We ran r²SCAN on LiRu3O8 (P21/c) and found that its volume is 11 Å³ per atom.
When tetragonal CaMgIn$_2$ (P4/mmm, No. 123) is calculated with r²SCAN, the mean Bader charge (Ca) is 1.27 e, the mean Bader charge (Mg) is 1.21 e and the mean Bader charge (In) is -1.24 e.
When triclinic RbTlZn$_2$Cl$_8$ (P$\bar{1}$, No. 2) is calculated with r2SCAN+rVV10, the calculated least direct gap with spin-orbit coupling is 2.77 eV.
When acetamide (C$_2$H$_5$NO) (R3c, No. 161) is calculated with r2SCAN+rVV10 shifted to the HSE06 gap, the refractive index at 589 nm (across c) is 1.58 and the refractive index at 589 nm (along c) is 1.50.
When triclinic SrB$_2$O(OH)$_6$·2H$_2$O (P$\bar{1}$, No. 2) is calculated with r2SCAN+rVV10, the energy above hull is 0.0 meV/atom, the cohesive energy is 4.57 eV/atom and the density is 2.42 g/cm³.
We ran r²SCAN on SrHfNi10 (Pmmm) and found that its states at Fermi level with spin-orbit coupling is 0.77 per eV per atom.
When rhombohedral Sn$_2$SbAs (R3m, No. 160) is calculated with r2SCAN+rVV10, the band centre from the Fermi level (filled shells, Sb 5p) is -2.81 eV, the electrons per atom (filled shells, As 4s) is 1.7, the band centre from the Fermi level (filled shells, As 4s) is -10.77 eV, the electrons per atom (filled shells, As 4p) is 3.6 and the band centre from the Fermi level (filled shells, As 4p) is -3.25 eV.
When tetragonal Hf$_2$Pd$_2$InBi (I$\bar{4}$2d, No. 122) is calculated with r²SCAN, the quadrupole coupling size (In) is 29.4 MHz, the highest NQR line (In) is 4.91 MHz, the field gradient Vzz (Bi) is 6.31 ×10²¹ V/m², the field gradient's asymmetry (Bi) is 0.00, the quadrupole coupling size (Bi) is 64.4 MHz and the highest NQR line (Bi) is 10.7 MHz.